Computed values

At the hybrid DFT (HSE06) level, the F–S complex (F_i–S_O) in monoclinic HfO2 (remark: S_O–F_i(+5) can rearrange into a lower defect; the host may rearrange around S_O–F_i(+5); S_O–F_i(+5) may not be converged; S_O–F_i(+3) can rearrange into a lower defect; S_O–F_i can rearrange into a lower defect; the host may rearrange around S_O–F_i(+3)) shows an ε(+5/+3) − Ev of 1.31 eV and an Ec − ε(+5/+3) of 4.38 eV.

At the hybrid DFT (HSE06) level, the H–Ge complex (H_i–Ge_Y) in cubic Y2O3 (remark: some electrons of Ge_Y–H_i(-4) may be the host's own) shows a metastable ε(-3/-4) − Ev of 5.48 eV and a metastable Ec − ε(-3/-4) of 0.18 eV.

At the DFT (r2SCAN) level, the (11-20) surface of Sr7Zr(BO3)6 (space group R-3) (ending in O over half a plane of Sr and Sr, from the bulk band edges) shows a VBM depth below vacuum of 4.4 eV.

According to r²SCAN+rVV10, CuGaTeSe(110) surface (space group Cc) (top layer Te, then Ga, from the bulk band edges) has an EA of 4.2 eV.

According to r²SCAN+rVV10 with HSE06 band edges, a substitutional N impurity at the S site (N_S) in Tl2SiS3 (space group P-1) (2i site, fractional coordinates 0.48, 0.75, 1.0, growth regime where this defect forms most readily) (remark: further charges may be stable) has a formation energy E_f of the defect with charge 0 for a Fermi level at the top of the valence band of 2.36 eV and a formation energy E_f of the defect with charge -1 for a Fermi level at the top of the valence band of 2.83 eV.

According to hybrid DFT (HSE06), Sr6YRh(BO3)6(31-42) surface (space group R-3) (top layer Sr (out of Sr2BO), then O, a half layer of O, a half layer of O, SrBO (out of Sr2BO) and SrB2O3, from the bulk band edges) has an EA of 1.5 eV.

At the r²SCAN+U level, a random solid solution of Ni2.667Zn0.333V2O8 (space group Cmce) shows a site-averaged size of the atomic-sphere spin moment on nickel of 1.68 Bohr magnetons.

According to DFT (r2SCAN), a hole trapped by its own lattice distortion in MgZnO2 (space group Pmc21) has a stabilisation energy of the self-trapped state of 0.13 eV, a level energy relative to the VBM (E − E_VBM) of 0.67 eV and a strain energy of the distorted lattice of 0.54 eV.

According to DFT (r2SCAN), antiperovskite Co4N has an E_form of 0.1 eV per atom.

According to r²SCAN+rVV10, BaZnCl4(010) surface (space group Pbcn) (top layer 2 Cl, then Ba) has a direction-averaged surface stress (tensile positive) of 0.5 N/m.

At the r²SCAN+rVV10 with HSE06 band edges level, C vacancy in C19H13BrO3S (space group P-1) (site 2i at 0.1 0.12 0.43) shows an ε(0/-1) − Ev of 3.44 eV and an Ec − ε(0/-1) of 0.08 eV.

According to DD-RSH-CAM, a vacant O site (Vac_O) in Sb2S6O21 (space group P-1) (Wyckoff site 2i, x = 0.38, y = 0.09, z = 0.09) has an ε(+2/0) − Ev of 3.11 eV and an Ec − ε(+2/0) of 4.92 eV.